First-principles data

lone Co adatom on the Pd-alloyed Cu(111) surface, with Pd in 25% of top-layer sites by r2SCAN+rVV10 (remark: the added element's arrangement is assumed) => distance to the nearest Cu atom (at its lowest site) 2.34 Å, height above the clean surface's outermost atom (at its lowest site) 1.73 Å, Bader charge (at its lowest site) 0.25 e, magnitude of its Hirshfeld spin moment (at its lowest site) 2.16 μB